DFT results

- 35 nm Si:P ([P] = 6×10²⁰ cm⁻³) on Si:B ([B] = 2×10¹⁷ cm⁻³) after a 1250 °C/0.0036 s anneal: our DFT code (PBEsol) sheet resistance 128 Ω/sq, active dopant at the surface 40.5 10¹⁹ cm⁻³
- Li2MoO4 (Fd-3m), (110) surface: r²SCAN surface energy 0.53 J/m²
- MgAu8 (P-62m), (0001) surface: r²SCAN surface energy 0.86 J/m²
- NdPaN₂Se (P2/m): r²SCAN shear modulus 66 GPa, Young's modulus 167 GPa
- Li4TeO5 (P-1): r²SCAN magnetic moment 0.00 μB per atom
- InP with 1×10¹⁵ cm⁻³ Cd: VASP (r2SCAN) binding energy 50.3 meV, rms radius 2.34 nm
- PtRhF₅ (C2/c): r²SCAN volume 14.5 Å³ per atom
- GaAs–GaP alloy (50% GaP) doped with Be to 10^18.3 cm⁻³, grown at 720 °C, anion share 0.75 and a hydrogen partial pressure of 10^−1 bar, with a post-growth anneal at 550 °C: VASP (PBEsol) log10 of the holes per cm³ 18.23, acceptor level 0.0297 eV, log10 of the compensating charge per cm³ 13.95, supersaturation -0.709 eV
- BaGa2SiTe6 (I222): r2SCAN+rVV10 formation energy -0.63 eV per atom
- CsGdO2 (R-3m): PET-OMat, on slabs that it relaxed and DFT didn't mean surface energy of the equilibrium shape, from slabs that a learned potential alone relaxed 0.23 J/m², share of the equilibrium shape on its main form of face, from slabs that a learned potential alone relaxed 42 %, flatness of the equilibrium shape, from slabs that a learned potential alone relaxed 1.41, elongation of the equilibrium shape, from slabs that a learned potential alone relaxed 1, sphericity of the equilibrium shape, from slabs that a learned potential alone relaxed 0.86
- ThOS (P4/nmm): r²SCAN mean surface energy of the equilibrium shape 0.89 J/m², share of the equilibrium shape on its main form of face 41 %, flatness of the equilibrium shape 1.82, elongation of the equilibrium shape 1, sphericity of the equilibrium shape 0.88, formation energy of a 5 nm particle -3.222 eV per atom
- RbCuH₂ (R-3m): r²SCAN volume 24.0 Å³ per atom
- CsCaPt5Sb2 (P4/mmm), (001) surface: r2SCAN+rVV10 surface energy 0.41 J/m²
- Cl|Si3|Br at −1.5% strain with 20×10¹² holes per cm²: VASP (PBE, rigid bands) Stark shift of the gap -34 meV
- NaGaO₂ (R-3m): mBJ calculated band gap in mBJ 5.88 eV
- MgNiSb₂F₁₆ (P-1), (001) face: r2SCAN+rVV10 semilocal ionisation energy 11.13 eV, semilocal electron affinity 9.50 eV
- HfO2: polar orthorhombic HfO2 with 4 C and 1 N added, and 3 O removed, in charge state +1, structure 6b64e2: r²SCAN energy from the start -7.40 eV
- BaCO₃ (R3m): DD-r2SCANH with spin-orbit coupling calculated band gap 8.56 eV
- PbI2 (P-3m1): HSE06+D3 magnetic moment 0.00 μB per atom
- RaBaH₄ (Pmc2₁): rev-vdW-DF2 density 5.31 g/cm³, energy above competing phases 2 meV/atom
- Y₂Os (I4/mcm), (100) face: GGA-PBE surface energy 0.99 J/m²
- ScAl₂N₃ (Cmc2₁), (110) face: r²SCAN surface energy 2.01 J/m²
- Co(0001)-supported Cu₃Pt with an applied strain of −0.2% at 190 °C: VASP (RPBE) lowest exchange energy with the second layer 0.74 eV, M-CO stretch of atop CO 470 cm⁻¹, C-O stretch of atop CO 2065 cm⁻¹
- isolated zirconium in 3.25-nm-thick HfO₂ atop 1.4-nm-thick SiO₂ with a dipole potential step of +0.4 V: VASP (PBEsol, Makov-Payne) binding energy 0.000 eV, log10 of the threshold drift in mV -0.673, log10 of the gate leakage in A/cm² -4.77, log10 of the telegraph noise in µV 2.28
- BaInSiH (R-3m): r2SCAN+rVV10 density 4.69 g/cm³, energy above competing phases 99 meV/atom, cohesive energy 3.40 eV/atom, states at Fermi level 0.04 per eV per atom
- Pd₂GaAl (P2₁): r²SCAN density 8.84 g/cm³, energy above competing phases 3 meV/atom, cohesive energy 4.45 eV/atom, states at Fermi level 0.25 per eV per atom
- LiY₂Ru (Amm2), (011) face: r2SCAN+rVV10 surface energy 0.87 J/m²
- LiTl₃Cl₆ (P2₁/c): HSE06 calculated band gap 2.50 eV
- B₂SeS (R-3m): r2SCAN+D4 formation energy -0.33 eV per atom
- Tl₂CdCl₄ (P2₁/m): HSE06 calculated band gap 4.43 eV
- Pd₂Pt₃Ga (C2/m): r²SCAN density 16.07 g/cm³, energy above competing phases 22 meV/atom, cohesive energy 5.00 eV/atom, states at Fermi level 0.82 per eV per atom
- Si: the Si(001) surface with 1 Ga and 3 H added, structure ef8fbf: our DFT code (PBEsol) energy from the start -0.26 eV